Simulation summary

MoCp2Cl2 adsorbed on Mo(110) precovered with 1.7 (Cp) per nm², 1.75 nm² cell
functional: rev-vdW-DF2
remark: an adsorbed state may be short-lived
shortest bond from adsorbate C to surface Mo: 2.17 Å
shortest bond from adsorbate H to surface Mo: 1.95 Å
shortest bond from adsorbate Cl to surface Mo: 2.66 Å
longest C-C bond length within the adsorbate: 1.50 Å
longest Mo-C bond length within the adsorbate: 2.66 Å
C-H bond length within the adsorbate: 1.18 Å